DFT results

Fd-3m TiW(100) [bcc (100)] on Pnma Sr3GeO(010) by r²SCAN+rVV10 with HSE06 band edges (remark: this method failed a lab check: a barrier's change between two metals on one substrate) -> electron Schottky barrier 0.73 eV, hole Schottky barrier -0.07 eV